DFT results

The complex formed by an interstitial Li atom and a S atom occupying an O lattice site in monoclinic gallium(III) oxide was studied in HSE06 hybrid DFT (remark: S_O–Li_i(+5) may not be converged), where its (5+/3+) transition level above the valence band equals 0.89 eV and its (5+/3+) transition level below the conduction band equals 3.30 eV.

Within r²SCAN with HSE06 band edges, a Ho atom occupying a La lattice site in orthorhombic InLaS3 in Pnma, no. 62 (remark: 4f levels left out) is found to have a (2+/0) transition level above the valence band of 0.64 eV and a (2+/0) transition level below the conduction band of 1.16 eV.

A C atom occupying an As lattice site in tetragonal Ga3AgAs2Se2 in P-4m2, no. 115 was studied in r²SCAN with HSE06 band edges, where its acceptor ionization energy (0/1−) equals 0.05 eV and its (0/1−) acceptor level below the conduction band equals 0.89 eV.

Within DD-RSH-CAM, a Li atom occupying a Hg lattice site in orthorhombic ordered Hg0.25Cd0.75Se in Pmn21, no. 31 (remark: further charges may be stable) is found to have a (1+/1−) transition level above the valence band of 0.10 eV and a (1+/1−) transition level below the conduction band of 1.46 eV.